Simulation summary

Calculations on an ultrathin sheet of SnO2 (P-3m1) (1 layer) with PBE+D3(BJ) yield an electron affinity of 5.8 eV. Measurements on SnO2 (P42/mnm) find an electron affinity of 4.9 eV. Calculations on neutral O_i in cubic Rb2PtI6 (36-atom cell, from the pure elements) with LDA (remark: doubtful: it includes the strain energy of another functional's geometry) yield a defect formation energy of 1.5 eV.